DFT results

| Crystal | Space group | System | Theory | Remark | Result | expt. |
|---|---|---|---|---|---|---|
| NiAl (CsCl structure) Σ3 (112)[11̄0] STGB containing Mo substituted for Al | - | 1.24 solute atoms per nm² | RPBE | not checked against measurements | segregation energy relative to the equivalent site in bulk NiAl (negative if bound), most stable site -0.22 eV | - |
| HfO₂ with the monoclinic P21/c structure and dual cation substitution by Gd (3.12%) and Ta (3.12%) | - | stress-free, one quasi-random Hf30GdTaO64 cell | HSE | not checked against measurements | pseudocubic short-axis length 5.136 Å; pseudocubic lattice parameter bpc, with apc ≤ bpc ≤ cpc 5.181 Å; longest edge of the pseudocubic cell 5.310 Å | - |
| molybdenum (Mo) | Im3̄m | free-standing (100) nanofilm (thickness 1.1 nm), 7 atomic layers, with 10.1 Cl atoms/nm² adsorbed in an ordered layer on the top face, 300 K, current along [001] | PBEsol on rescaled r2SCAN geometries | not checked against measurements; the adsorbed atoms are so close that they probably repel and overlap | width-normalised Sharvin conductance GSh/W 12.8 G₀/nm; ballistic conductance per unit cross-sectional area 0.908 ×10¹⁵ S/m²; ratio of ballistic conductance per cross-sectional area to that of the bulk 0.692; σ/σ_bulk (same constant τ) 0.395 | - |
| gas-phase reaction MoOBr4 → MoBr4 + O | - | - | a collision-limit estimate on ωB97M(2)//PBE0-D3(BJ) | not checked against measurements | upper-bound log10 k(p→∞) at 200 °C, with k in s⁻¹ -35.0; upper-bound log10 k(p→∞) at 300 °C, with k in s⁻¹ -26.0; upper-bound log10 k(p→∞) at 400 °C, with k in s⁻¹ -19.6 | - |
| Ge(001)-(2×1):H | - | reaction H* + H* → H2(g) (recombinative desorption) at the two atoms of one dimer (Ge-H and Ge-H), 2.56 nm² cell | transition-state theory on r2SCAN+rVV10 | this method missed its lab check on barriers | log10 of the rate constant in s⁻¹ at 300 °C -4.3; log10 of the rate constant in s⁻¹ at 400 °C -1.6; log10 of the rate constant in s⁻¹ at 500 °C 0.4 | - |
| reaction Ru(cyclo[CCHCHCHCH])(Cp)* → Ru(Cp)* + cyclo[CCHCHCHCH]* on Al-terminated RuAl(100) | - | - | harmonic transition-state theory on r2SCAN+rVV10//rev-vdW-DF2 | the same calculation in rev-vdW-DF2 missed its lab check on barriers | log10 kf(200 °C) in s⁻¹ 5.5; log10 kf(300 °C) in s⁻¹ 6.8; log10 kf(400 °C) in s⁻¹ 7.7; log10 of the reverse rate coefficient in s⁻¹ per surface site at 300 °C, for unit coverages of the reacting species 7.6 | - |
| amorphous In-Ga-O with In:Ga = 3:1 | - | O atom (neighbours Ga at 1.81 Å (which has 3 O), Ga at 1.90 Å (5 O), In at 2.28 Å (6 O); 2.92 Å from the defect) at an O vacancy (charge +1; the missing O was bonded to 2 In and 1 Ga; nearest metals Ga at 2.0 Å, In at 2.3 Å, In at 2.4 Å, Ga at 2.9 Å and In at 3.5 Å) | r²SCAN | a learned potential made the glass; it may ionize in a larger cell; this form is never the stable one in HSE06 | Ns↑ − Ns↓ in the atom's PAW sphere 0.004 electrons; p-electron spin moment of the atom within its PAW sphere 0.027 electrons | - |
| 4H-silicon carbide | - | silver interstitial defect, net spin 0 μB at charge +1 and 1 μB at charge 0 | r²SCAN | one charge is never the lowest (negative U); such values missed their lab check | Franck–Condon relaxation energy in charge state +1 after a vertical transition from charge state 0 0.78 eV | - |
| dipolar dissociation (DD) channel e⁻ + CO(OH)₂ → [HOCO₂]⁻ + H⁺ + e⁻ (gas phase) | - | parent molecule: carbonic acid | B2GP-PLYP-D3(BJ)//ωB97X-D3(BJ) | not checked against measurements | 0 K thermochemical threshold energy 14.52 eV | - |
| bare, unpassivated amorphous InGaZnO₄ | - | Cl atom (bonded to Si, and to Zn of the surface) of intact adsorbed SiCl4, coverage 0.86 per nm² | r2SCAN ΔSCF on r2SCAN+rVV10 geometries | not checked against measurements; one small patch, and a learned potential made the glass; at best metastable, as a reacted form is lower | Cl 2p3/2 binding energy shift relative to Cl bonded to Si in gas-phase SiCl₄ -1.13 eV; initial-state component of the Cl 2p3/2 binding energy shift with respect to Cl bound to Si in gaseous SiCl₄ 0.46 eV; Cl 2p3/2 final-state shift (screening part only) vs. Si-bonded Cl in SiCl₄(g) -1.59 eV | - |
| AlPd | P2₁3 | - | optB88-vdW//rev-vdW-DF2 | counts from a falsely ferromagnetic state of an element | ΔHf -0.9 eV atom⁻¹ | AlPd (phase not stated): formation enthalpy = -180 kJ/mol, or -0.95 eV/atom |
| combined attack of HF and H₃O⁺ on a Si(OH)₃-N(CH₃)₂ cluster representing SiCN with Si–N bond rupture in aqueous medium | - | 3 further explicit waters, etchant at 1 mol/L, its parts already together, associative path | PBE0-D3(BJ)/SMD//B3LYP-D4 | this method missed its lab check | relative Gibbs energy of the pre-reactive complex (25 °C, separated reactants as zero) -42.4 kJ mol⁻¹; ΔG‡(TS1) vs. separated reactants (Si–F formation + H transfer, 25 °C) -13.1 kJ mol⁻¹; free energy of the adduct intermediate relative to the isolated reactants at 25 °C -65.5 kJ mol⁻¹; G_rel of transition state 2 (H transfer and Si–N bond rupture, 25 °C, zero at the isolated reactants) -32.9 kJ mol⁻¹; Gibbs energy ΔG of the post-reactive complex relative to the reactants at infinite separation (25 °C) -127.5 kJ mol⁻¹ | - |
| Cu lattice-matched in-plane to an Ag(110) substrate | - | 1 monolayer | r2SCAN+rVV10 | - | surface work function 4.42 eV; minimum first-layer–substrate Ag distance 2.54 Å; mean Bader charge per first-layer atom 0.07 e; abs(μ_spin) per atom (Hirshfeld, top layer) 0.00 μB; surface d-band center vs. EF, top layer -2.12 eV | - |
| monoclinic-phase HfO₂(001) capacitor with Ti₃AlC(001) electrodes | - | C atom (bonded to 6 Ti at 2.02 to 2.21 Å; 3.0 Å from the defect's centre; 1.9 Å into the electrode from the electrode's outer plane) at interstitial O (4.1 Å into the electrode from the electrode's outer plane) in a stack | PBEsol ΔSCF on r2SCAN geometries | atoms' shifts narrowly missed their lab check; one small model of the interface; the stack's own moments are left out | defect-induced shift in the C 1s binding energy of the same atom 0.05 eV; initial-state component of the C 1s CLS vs. the same atom in the defect-free cell 0.06 eV; C 1s ΔBE, final-state part (with defect minus without, same atom) -0.01 eV | - |
| CHNH* → CH* + NH* on the Si-terminated C49-TiSi₂(021) surface (a < c < b) | - | - | optB88-vdW//rev-vdW-DF2 | not checked against measurements | reaction energy E_rxn, non-interacting separate adsorbates -1.25 eV | - |
| an isolated pair of neutral K atoms | - | lowest electronic state found, classical scattering by the repulsive part of the potential, by centre-of-mass energy | scalar-relativistic LDA | not checked against measurements | diffusion cross section at 100 eV 3.74 Å²; diffusion cross section at 300 eV 2.05 Å²; diffusion cross section at 1000 eV 0.932 Å²; diffusion cross section at 3000 eV 0.405 Å² | - |
| Ru(0001), with a quarter layer of O in hcp hollows (2×2) | - | surface Ru atom (bonded to O and 9 Ru, and to C of the adsorbate; 1.1 Å below the adsorbate-free surface's top heavy atom) beside intact adsorbed butanal, coverage 0.99 per nm² | r2SCAN+rVV10 | - | d(Ru–O) 2.04 Å; minimum bond distance r_min(Ru–Ru) 2.62 Å; largest bonded Ru–Ru distance 2.82 Å; ruthenium–carbon bond distance to the adsorbate 2.14 Å | - |
| freestanding (001)-oriented HfO₂ thin film 6 cation layers thick, cut from the ferroelectric orthorhombic Pca2_1 phase | - | polar axis c, with 1 × (OH⁻ added on the positive face and H⁺ added on the negative face) per 26 Å² cell | r2SCAN+rVV10 | not checked against measurements | average cation Bader charge in cation layer 1 (counted from the positive polar surface) 2.62 e; average cation Bader charge in cation layer 2 (counted from the positive polar surface) 2.66 e; average cation Bader charge in cation layer 3 (counted from the positive polar surface) 2.66 e; average cation Bader charge in cation layer 4 (counted from the positive polar surface) 2.66 e; average cation Bader charge in cation layer 5 (counted from the positive polar surface) 2.66 e; average cation Bader charge in cation layer 6 (counted from the positive polar surface) 2.62 e | - |
| fcc-Rh(111)/hcp-Ru(0001)/fcc-Rh(111) with a 4-atomic-layer Ru film | - | listed from the bottom up, strained by up to 0.4%, close-packed rows parallel, the two leads twinned | r²SCAN | an idealized interface | interfacial separation between Ru and the underlying Rh 2.16 Å; shortest Rh-Ru nearest-neighbor distance between the lower Rh slab and the Ru 2.66 Å | - |
| amorphous In-Ga-Zn oxide (In:Ga:Zn = 1:4:1) | - | Ga atom (neighbours O at 1.83, 1.86, 1.88 and 1.90 Å; nearest metal Zn at 2.84 Å; 4.01 Å from the defect) at an O vacancy (charge +1; the missing O was bonded to 3 Ga; nearest metals Ga at 1.6 Å, Ga at 1.8 Å, Ga at 2.4 Å, Ga at 3.6 Å and Ga at 3.7 Å) | r²SCAN | a learned potential made the glass; this form is never the stable one in HSE06 | Ns↑ − Ns↓ in the atom's PAW sphere 0.003 electrons; p-electron spin moment of the atom within its PAW sphere 0.005 electrons; d-orbital spin population in the atom's PAW sphere 0.002 electrons | - |
| the gas-phase dissociative electron attachment e⁻ + Zr(SH)4 → Zr(SH)3 + SH⁻ | - | - | r2SCAN-D4//ωB97X-D3(BJ) | not checked against measurements | 0 K thermochemical threshold energy 1.58 eV | - |
| clean copper (111) surface | - | (cyclopentadienyl)tris(dimethylamido)hafnium adsorbed on a full inhibitor layer of CF3COOH (bound by CF3COOH → C2O2F3* + ½ H2; 6.1 per nm²), 1.48 nm² cell | r2SCAN+rVV10 | not checked against measurements; the adsorbed precursor is ionized, so this holds only at about one per cell | adsorption energy for molecular (undissociated) adsorption, negative if favorable -1.04 eV | - |
| OH-covered wurtzite CoO(0001) (5.7 bridging OH/nm²) as a model for the native oxide on Co | - | H2 adsorbed on a full inhibitor layer of aniline (bound by aniline + OH* → C6H6N* + H2O; 3.6 per nm²), 1.40 nm² cell | r2SCAN+rVV10 | includes a rearrangement of the surface; the reference surface relaxed to a lower form | smallest adsorbate–substrate H–H separation 2.37 Å; net QTAIM (Bader) charge of the adsorbed species -0.01 e | - |
| amorphous Si₃N₄ surface with 4.3 NH₂ nm⁻² and 4.3 NH nm⁻² | - | reaction [C2H3O2]* + Hf(NMe2)4 → NMe2* + [C2H3O2]Hf(NMe2)3 (Hf(NMe2)4 = tetrakis(dimethylamido)hafnium) at a full inhibitor layer of acetic acid (bound by AcOH + NH2* → C2H3O2* + NH3; 4.3 per nm²), 1.16 nm² cell, gas at 10 Pa | transition-state theory on r2SCAN+rVV10 | not checked against measurements; an unconfirmed saddle; its edge-sharing tetrahedra may be unusually reactive; one patch of a glass that a learned potential made; the slab has a lower form; with estimated vibrations | log10 of the net rate per site in s⁻¹ at 150 °C, for this reaction in the absence of competing ones -16.7; log10 of the net rate per site in s⁻¹ at 250 °C, for this reaction in the absence of competing ones -14.7; log10 of the net rate per site in s⁻¹ at 350 °C, for this reaction in the absence of competing ones -13.3 | - |